Simulation summary

YSc4N5 (#166), point defect C_N (site 2 of 3), 1 out of 15; PBE (remark: doubtful); net spin moment of the cell 0.195 μB; largest spin moment on one atom 0.059 μB
Ge3Si3N8 (P-6), neutral Si-on-Ge antisite, 28-atom cell, from the pure elements; PBEsol; formation energy -2.45 eV